Calculated properties

At the HSE06 hybrid DFT level, SrCdI4 (Cmcm) shows a computed minimum direct energy gap of 3.42 eV. According to r2SCAN+U, tetragonal spinel Cu2GeO4 has an average volume per atom of 10.2 Å^3/atom. At the r2SCAN meta-GGA level, YGa3Ge (P6_3mc) shows a formation energy of -0.45 eV per atom. At the r2SCAN meta-GGA level, Rb3LiGe2Si2 (Pnma) shows an average volume per atom of 31.7 Å^3/atom. According to r2SCAN meta-GGA, YFe2B2 (I4/mmm) has a bulk modulus B of 141 GPa. At the r2SCAN meta-GGA level, Zn3Sb2As4 (P2_1/c) shows a net magnetization of 0.00 Bohr magnetons per atom. According to r2SCAN+U+rVV10, Bi3NiO6 (P-1) has a maximum on-site magnetic moment of 1.68 μB, a magnetization of 0.00 T and an energy gain of the FM state over the most stable alternative spin configuration of -16 meV per magnetic atom. At the r2SCAN meta-GGA level, Ba2HfReN5 (Cmcm) shows a formation energy of -1.13 eV per atom. According to HSE06 hybrid DFT, Cu5O4F (P-1) has a formation energy of -0.83 eV per atom. According to r2SCAN meta-GGA, MgBeZrSiN4 (Pc) has a shear modulus μ of 71 GPa and a Young's modulus E of 186 GPa. According to HSE06 hybrid DFT, KBi2ScTiOs2O12 (P1) has a computed minimum direct energy gap of 1.98 eV and a density ρ of 7.57 g/cm3. According to r2SCAN meta-GGA, Y4Ge (P-1) has a density ρ of 4.90 g/cm3, an energy above the convex hull of competing phases of 52 meV atom⁻¹, a cohesive energy Ec of 4.51 eV per atom and a D(EF) of 0.70 per eV per atom. At the r2SCAN+rVV10 level, Ag2ZnIn (P4/mmm) shows a formation energy of -0.01 eV per atom. According to r2SCAN+rVV10, Zn3TeS2 (P31) has a net magnetization of 0.00 Bohr magnetons per atom. According to r2SCAN+U, ZnNiGeO4 (P4_122) has a maximum on-site magnetic moment of 1.70 μB, a magnetization of 0.00 T and an energy gain of the FM state over the most stable alternative spin configuration of -2.7 meV per magnetic atom. At the r2SCAN+U level, Ni2Sc2O5 (P-3) shows a maximum on-site magnetic moment of 1.67 μB, a magnetization of 0.00 T and an energy gain of the FM state over the most stable alternative spin configuration of -51 meV per magnetic atom. According to r2SCAN meta-GGA, Ca2RuSbO7 (121) (Imma) (remark: may be polar) has a specific surface energy of 1.39 J m-2. According to diffusion Monte Carlo on cohesion (with LDA's fixed nodes), rock-salt LiBr has a DMC cohesive energy of 3.33 eV per atom. When LiBr (Fm-3m) is measured, the cohesive energy is 149 kcal/mol. According to r2SCAN meta-GGA, NaAlTe2 (P3_121) has an average volume per atom of 33.1 Å^3/atom. At the r2SCAN meta-GGA level, TiMn2C2 (R-3m) shows a formation energy of -0.40 eV per atom. At the r2SCAN meta-GGA level, Sc(AsF6)F2 (P2_12_12_1) shows a density ρ of 3.09 g/cm3, an energy above the convex hull of competing phases of 0 meV atom⁻¹ and a cohesive energy Ec of 4.43 eV per atom. According to r2SCAN meta-GGA, Co2O3 (C2/m) has a shear strain at maximum shear stress of 35 % and a (001)[100] ideal shear strength of 29.1 GPa. At the r2SCAN meta-GGA level, MnCo3NiAl4 (Cmmm) shows a spin-spiral energy gain over the lowest collinear state of 0.0 meV per magnetic atom, a spin-spiral rotation angle per unit length of 0 ° per nm and a deviation from collinearity of the nearest mutually rotated spins in the spin spiral of 0.00 °. At the r2SCAN meta-GGA level, Pt3Sb (Pm-3m) shows a density ρ of 17.59 g/cm3, an energy above the convex hull of competing phases of 176 meV atom⁻¹, a cohesive energy Ec of 4.98 eV per atom and a D(EF) of 1.13 per eV per atom.